Calculated properties

According to revPBE, InBN$_{2}$ (P3m1) has a volume of 11 Å³/atom.
Experiment gives Pb3SO6 (α, P21/m) a density of 7.7 g/cm³ (measured density). At the rev-vdW-DF2 level, Pb3SO6 (Cmcm) shows a density of 6.875 g/cm³, a mean distance to the nearest neighbour of 1.893 Å, a lattice constant a of 10.33 Å, a lattice constant b of 11.80 Å, a lattice constant c of 5.943 Å and a mean distance from the S site to its 4 nearest neighbours of 1.491 Å.